Simulation summary

gaseous Fe(PF3)3, name: tris(trifluorophosphine)iron by binary-encounter-Bethe (BEB) theory on Hartree-Fock orbitals with an ωB97M-V threshold (remark: not checked against measurements; Hartree-Fock's electronic state may differ from DFT's) → total electron-impact ionization cross section at 70 eV 16.0 Å², total electron-impact ionization cross section at 100 eV 17.3 Å², total electron-impact ionization cross section at 200 eV 16.2 Å², total electron-impact ionization cross section at 500 eV 10.9 Å², total electron-impact ionization cross section at 1000 eV 6.97 Å²
vacant O site in amorphous In–Ga–Zn oxide (In:Ga:Zn = 1:4:1), structure 6, 174 atoms per cell by HSE06 + transition-state theory with r2SCAN prefactors (remark: a learned potential made the glass; not checked against measurements; the highest saddle's energy is only estimated) → log D (base 10, D in cm²/s) for the +2 charge state at 100 °C -23.7, log D (base 10, D in cm²/s) for the +2 charge state at 200 °C -19.0, log D (base 10, D in cm²/s) for the +2 charge state at 300 °C -15.9, log D (base 10, D in cm²/s) for the +2 charge state at 400 °C -13.8